Computed values

C diffusion along the coincidence interface of Ru(0001) with β-Si3N4(0001), matched at 25:3 surface cells, rotated by 30°, Si3N4 strained by 2.6% and 2.6% | DFT (PBEsol) (remark: the same calculation in r2SCAN missed its lab check; an idealized interface) | relative stability of substitutional C (energy above the lowest-energy C state there) 1.39 eV | energy difference between interstitial C and the most stable state of C there 0.00 eV
C GB diffusion in fcc Cu (along the Σ3(112)[1-10] STGB) | DFT (r2SCAN) (remark: this method missed its lab check) | relative stability of substitutional C (energy above the lowest-energy C state there) 0.88 eV | energy difference between interstitial C and the most stable state of C there 0.00 eV